Computed values

Formula  Space group  Theory  Mean first-shell distance at the Te site [Å]
Pb2SnZnTe4  Pm  DFT (r2SCAN)  2.912
Tl2SnPbTe3  #8  DFT (r2SCAN)  3.222